At the PBE0@PBE level, Rb2GeS3 (C2/m, No. 12) (-0.5% (100) biaxial strain) shows a calculated minimum direct energy gap of 4.113 eV.
At the GW (G0W0 from PBE) level, ilmenite-type NbLiO3 (under 12 GPa) shows a calculated bandgap energy of 5.56 eV. Experimentally, NbLiO3 (R3c) at ambient pressure has a band gap of 4.0 eV (approximate value).